[B3LYP-D4/C-PCM with no outer waters] aqueous [Sb(C2O4)(OH)(H2O)], distorted seesaw, singlet, ligand bound by 2 carboxyl O; ligand, in any protonation state: oxalate: shortest Sb–O(carboxyl) bond length = 2.111 Å, max r(Sb–O) for bound carboxyl O = 2.161 Å, d(Sb–OH) = 1.992 Å, Sb–O distance to the aqua ligand = 2.412 Å